First-principles data

PBE0-D3(BJ)//ωB97X-D3(BJ) predicts that the gas-phase electron-impact dissociative ionization VO(OH) + e⁻ → O⁺ + V(OH) + 2e⁻ (remark: not checked against measurements) has a thermochemical threshold at 0 K of 19.97 eV. PBE0-D3(BJ)//ωB97X-D3(BJ) gives the electron-induced heterolytic cleavage WHCl$_5$ → WCl$_5$⁺ + H⁻ in the gas phase (remark: not checked against measurements) a thermochemical threshold at 0 K of 9.27 eV. r2SCAN-D4//ωB97X-D3(BJ) predicts that the gas-phase dissociative electron attachment e⁻ + VF4 → VF3 + F⁻ (remark: not checked against measurements; a structure keeps a stray imaginary mode) has a thermochemical threshold at 0 K of 1.77 eV. PBE0-D3(BJ)//ωB97X-D3(BJ) gives the gas-phase dissociative electron attachment e⁻ + Mo(NtBu)2Me2 → Mo(NtBu)2Me⁻ + CH3 (remark: not checked against measurements; a ground state's spin is unsure) a thermochemical threshold at 0 K of 1.93 eV. r2SCAN-D4//ωB97X-D3(BJ) gives the gas-phase dissociative ionization e⁻ + SiH3(OCH2CF3) → SiH2(OCH2CF3) + H⁺ + 2 e⁻ (remark: not checked against measurements) a thermochemical threshold at 0 K of 17.33 eV. r2SCAN-D4//ωB97X-D3(BJ) predicts that the gas-phase dissociative ionization e⁻ + GeMe3(OSiH3) → GeMe2(OSiH3)⁺ + CH3 + 2 e⁻ (remark: not checked against measurements) has a thermochemical threshold at 0 K of 9.74 eV. r2SCAN-D4//ωB97X-D3(BJ) gives the polar dissociation of an isolated Mo(CF$_3$)Cl$_5$ molecule to MoCl$_5$⁻ and CF$_3$⁺ by electron impact (remark: not checked against measurements) a thermochemical threshold at 0 K of 5.75 eV. r2SCAN-D4//ωB97X-D3(BJ) gives the gas-phase dissociative ionization e⁻ + InCl3(NMe3) → InCl3⁺ + NMe3 + 2 e⁻ (remark: not checked against measurements) a thermochemical threshold at 0 K of 12.32 eV. B2GP-PLYP-D3(BJ)//ωB97X-D3(BJ) gives the gas-phase ion-pair formation e⁻ + MoF2Cl → MoF2⁺ + Cl⁻ + e⁻ (remark: not checked against measurements) a thermochemical threshold at 0 K of 9.40 eV. ωB97M-V//ωB97X-D3(BJ) predicts that dissociative electron attachment to gas-phase CoCl(NH$_2$) forming NH$_2$⁻ and CoCl (remark: not checked against measurements) has a thermochemical threshold at 0 K of 2.61 eV. B2GP-PLYP-D3(BJ)//ωB97X-D3(BJ) predicts that the gas-phase ion-pair formation e⁻ + SiF2Br2 → SiFBr2⁺ + F⁻ + e⁻ (remark: not checked against measurements) has a thermochemical threshold at 0 K of 11.07 eV. ωB97M-V//ωB97X-D3(BJ) predicts that the gas-phase dissociative ionization e⁻ + GeF2Cl → GeFCl⁺ + F + 2 e⁻ (remark: not checked against measurements) has a thermochemical threshold at 0 K of 13.69 eV. r2SCAN-D4//ωB97X-D3(BJ) gives the gas-phase dissociative electron attachment e⁻ + ZrCp2Me → ZrCp2 + CH3⁻ (remark: not checked against measurements) a thermochemical threshold at 0 K of 2.81 eV. PBE0-D3(BJ)//ωB97X-D3(BJ) predicts that dissociative electron attachment to gas-phase FeF(CO) yielding Fe(CO)⁻ + F (remark: not checked against measurements) has a thermochemical threshold at 0 K of 4.74 eV. PBE0-D3(BJ)//ωB97X-D3(BJ) gives the gas-phase dissociative electron attachment e⁻ + CH2tBu → CH3C(CH)(CH3)2⁻ + H (parent molecule: neopentyl radical) (remark: not checked against measurements) a thermochemical threshold at 0 K of 3.98 eV. PBE0-D3(BJ)//ωB97X-D3(BJ) gives the gas-phase dissociative ionization e⁻ + CH2OMe → OCH3 + CH2⁺ + 2 e⁻ (parent molecule: methoxymethyl radical) (remark: not checked against measurements) a thermochemical threshold at 0 K of 14.55 eV. ωB97M-V//ωB97X-D3(BJ) gives the gas-phase dissociative electron attachment e⁻ + HfCl3(NCO) → HfCl2(NCO) + Cl⁻ (remark: not checked against measurements) a thermochemical threshold at 0 K of 1.69 eV. CCSD(T)//ωB97X-D3(BJ) gives dissociative electron attachment to gas-phase GeH$_3$(SiH$_3$) forming SiH$_3$⁻ and GeH$_3$ (remark: not checked against measurements) a thermochemical threshold at 0 K of 1.73 eV. r2SCAN-D4//ωB97X-D3(BJ) gives the gas-phase dissociative ionization e⁻ + AsH(vinyl) → AsH⁺ + C2H3 + 2 e⁻ (remark: not checked against measurements) a thermochemical threshold at 0 K of 12.72 eV. PBE0-D3(BJ)//ωB97X-D3(BJ) gives the gas-phase EI fragmentation IrI3 + e⁻ → [IrI2]⁺ + I + 2e⁻ (remark: not checked against measurements; includes a large, rough spin-orbit shift; a ground state's spin is unsure) a thermochemical threshold at 0 K of 10.43 eV. ωB97M-V//ωB97X-D3(BJ) predicts that the gas-phase ion-pair formation e⁻ + SnCl(OMe) → SnCl⁺ + OCH3⁻ + e⁻ (remark: not checked against measurements) has a thermochemical threshold at 0 K of 9.08 eV. r2SCAN-D4//ωB97X-D3(BJ) predicts that the fragmentation of an isolated MoO$_2$(OH) molecule into MoO$_2$⁻ and OH upon electron attachment (remark: not checked against measurements) has a thermochemical threshold at 0 K of 2.89 eV. PBE0-D3(BJ)//ωB97X-D3(BJ) gives the gas-phase dissociative electron attachment e⁻ + CF3OCHF2 → CF3O + CHF2⁻ (parent molecule: difluoromethyl trifluoromethyl ether) (remark: not checked against measurements) a thermochemical threshold at 0 K of 3.83 eV. ωB97M-V//ωB97X-D3(BJ) predicts that the gas-phase dissociative electron attachment e⁻ + GeFCl → GeCl + F⁻ (remark: not checked against measurements) has a thermochemical threshold at 0 K of 2.10 eV.